Computed values

* bare TiN(100), reaction [C4H9S]* + SiH3(NSi2H6) → NSi2H6* + [C4H9S]SiH3 at a full inhibitor layer of butanethiol (bound by BuSH → C4H9S* + ½ H2; 5.6 per nm²), less one molecule per cell,, 1.78 nm² cell: r²SCAN+rVV10 (remark: not checked against measurements; other bonds change too; the reference layer relaxed to a lower form) reaction energy (from the separated reactants to the separated products) 0.96 eV
* amorphous HfO2 surface with an OH density of 6.7 nm⁻², reaction HfCl4 → HfCl3* + Cl* at a full inhibitor layer of 1,2-ethanedithiol (bound by ethanedithiol + OH* → C2H5S2* + H2O; 3.3 per nm²), less one molecule per cell,, in-plane cell area 1.19 nm², pressure of the gas 10 Pa: transition-state theory on optB88-vdW//r²SCAN+rVV10 (remark: not checked against measurements; from a constrained structure, not a true saddle; one patch of a glass that a learned potential made; the inhibitors move aside, over an unknown barrier; the product can fall back, so it assumes a further step that takes 1 s; the top may be a constrained point on the way into the layer; with estimated vibrations) log10 of the net rate per site in s⁻¹, ignoring competing reactions (150 °C) -2.2, log10 of the net rate per site in s⁻¹, ignoring competing reactions (250 °C) -2.4, log10 of the net rate per site in s⁻¹, ignoring competing reactions (350 °C) -4.1